Calculations on the band of the Si-O stretch of OH bonded to Si (mixed with the motion of the slab's own bonds; the higher in wavenumber of 2 such; 2 modes per cell) at the reacting site before the step O-HfCl3* + glycol → O-HfCl2(OCH2CH2OH)* + HCl (earlier: HfCl4 binds at O-H and loses Cl as HCl) on α-cristobalite SiO₂(101) slab bearing 4.9 single silanols (≡Si-OH) per square nanometer of surface (slab model with a cell area of 1.6 nm²) with PBEsol yield an average length of the bonds undergoing the stretching vibration of 1.624 angstrom.

Calculations on the barium-tantalum pair (Ba(Hf)–Ta(Hf)) in m-hafnium oxide (M_tot = 1 μ_B at q = -2, M_tot = 2 μ_B at q = -3) with r2SCAN (remark: the spin is unsure; the pair isn't bound at some charges; one charge would lose its carrier to a band; this method missed its lab check) yield a transition level ε(−2/−3) measured from the VBM of 4.77 eV and a transition level ε(−2/−3) measured down from the CBM of -0.19 eV.

With r2SCAN+rVV10, we obtain for the etch step (*Si)3Si(OH) + HBr(g) → (*Si)2SiBr(OH) + *SiH (HBr breaking the Si-Si back bond) on Si(111), with one OH on each top Si atom (1.15 nm² cell) a length of the new silicon–bromine bond in the reaction product of 2.27 angstrom and a length of the new silicon–hydrogen bond in the reaction product of 1.49 angstrom.